amorphous-phase InGaZnO4, O atom (neighbours Ga at 1.84 Å (which has 4 O), Ga at 1.84 Å (4 O), Zn at 2.03 Å (4 O); 3.77 Å from the defect) at an O vacancy (charge 0; the missing O was bonded to 1 In and 2 Ga; nearest metals Ga at 1.9 Å, In at 2.2 Å, Ga at 3.0 Å, In at 3.0 Å and Zn at 3.5 Å) | r²SCAN (remark: such values missed their lab check; a learned potential made the glass; includes a lasting rearrangement of the glass) | ¹⁷O quadrupolar coupling constant C_Q 5.33 MHz | quadrupolar asymmetry parameter ηQ 0.70